First-principles data

PbAg₂Se₂ (space group P3̄m1); vdW-DF2; ΔHf: -0.29 eV/atom
Ti₂MnRu (space group Fm3̄m); LDA; ΔHf: -0.51 eV/atom
AgCu2PS4 (space group I-42m); LDA (remark: doubtful: it includes the strain energy of another functional's geometry); ΔHf: -0.35 eV/atom
YAgGa (space group P6₃/mmc); LDA; ΔHf: -0.57 eV/atom
CdSnSTe (space group Pmm2); TPSS; ΔHf: -0.36 eV/atom
La2Ru2Zn (space group Immm); vdW-DF-cx (remark: doubtful: it includes the strain energy of another functional's geometry); ΔHf: -0.22 eV/atom
TiTaSi (space group P4/nmm); optB88-vdW; ΔHf: -0.47 eV/atom
ordered HgS₀.₂₅Te₀.₇₅ (space group C2/m); HSE06; ΔHf: -0.04 eV/atom
VCoSi (space group P-62m); r2SCAN; ΔHf: -0.51 eV/atom
Ga₃AlAs₃N (space group Pmm2); PET-OMat-S (machine-learned potential); ΔHf: -0.32 eV/atom
D019 trititanium aluminide; PBEsol; ΔHf: -0.29 eV/atom; vs experiment: formation enthalpy = -101.2 kJ/mol (from fcc Al and alpha-Ti)
AlPt₂Zn₂Ga₂ (space group R3̄m); TM (remark: doubtful: it includes the strain energy of another functional's geometry); ΔHf: -0.40 eV/atom
RbNaTiO3 (space group Cmcm); r2SCAN; ΔHf: -2.67 eV/atom
Mg₄CdZnO₆ (space group C2/m); r2SCAN; ΔHf: -2.40 eV/atom
ordered LaNi₄Si₀.₅Ge₀.₅ (space group Immm); BEEF-vdW; ΔHf: -0.51 eV/atom
Lu₂ZnTiO₆ (space group R3̄); r2SCAN; ΔHf: -3.18 eV/atom